First-principles data

We ran rev-vdW-DF2//r2SCAN+rVV10 on the reaction O-H* + MoO2Cl2 → O-MoO2Cl* + HCl at a full inhibitor layer of butylphosphonic acid (bound by BuPO3H2 + OH* → PC4H10O3* + H2O; 1.4 per nm²) on amorphous WO3 with 4.1 OH/nm² (model of the native oxide on W) (1.46 nm² of surface per supercell) (remark: not checked against measurements; an unconfirmed saddle; one patch of a glass that a learned potential made) and found that its TS energy relative to separated reactants is -0.18 eV, its surface reaction barrier starting from the adsorbed state is 0.40 eV and its change in transition-state energy on inhibition, inhibited minus uninhibited, most favourable site on each surface is -0.07 eV.